First-principles data

Fe12B5Si (Immm), Si_Fe^{0} (14-fold site), 36-atom supercell, elemental reference states / SevenNet-l3i5 (machine-learned potential) / formation energy: 0.40 eV